First-principles data

Crystal  Space group  Functional  Result
CsEu2Cl5  I4/mcm  r²SCAN+rVV10  site-projected magnetic moment of Eu 6.86 μB
Al2Ca3N4  P212121, #19  r²SCAN shifted to the HSE06 gap  long-wavelength refractive index 2.20; electronic part of the relative permittivity (εel) 4.83; refractive index at 589 nm 2.29; birefringence in the long-wavelength limit 0.022; birefringence Δn at 589 nm 0.032; Vd 17
Ce3InK3Se8  R-3m, #166  r²SCAN+rVV10  mean Bader charge on potassium atoms 0.81 e; mean Bader charge on cerium atoms 1.86 e; mean Bader charge on indium atoms 1.26 e; mean Bader charge on selenium atoms -1.16 e
Cs2KCu3P2  R-3m  r²SCAN with spin–orbit coupling  valence-band spin splitting 0.00 meV; α (VB spin splitting) 0.00 eV Å; conduction-band spin splitting Δc 0.00 meV; linear spin-splitting coefficient of the conduction band 0.00 eV Å